First-principles data

| crystal | system | theory | remark | result |
|---|---|---|---|---|
| the product complex of the gas-phase abstraction Ta(CH3O)5 + NH2 → Ta(CH3O)4(HCHO) + NH3 | doublet | ωB97X-D3(BJ) | - | S_rel (298 K, 1 bar, separated reactants as zero) -142.2 J/(mol K); Ta–N bond length (additional bond between the reactants) 2.37 angstrom; MBO(Ta–N) for the additional bond between reactants 1 and 2 0.42; Hirshfeld charge of the first reactant fragment -0.09 e; net spin population (α − β) on the first reactant moiety 0.98 |
| Hf(MeCp)2(CH3) adsorbed on Hf/N-terminated HfN(100) | - | RPBE//rev-vdW-DF2 | the same calculation in rev-vdW-DF2 missed its lab check | formation energy referenced to solid Hf and gas-phase CH4 and H2 14.36 eV |